Simulation summary

AlGa7As4Sb4 (Pm) / GGA-PBEsol / alloy formation enthalpy from the R3m parent compounds Ga2AsSb and Al2AsSb -3.759 meV atom⁻¹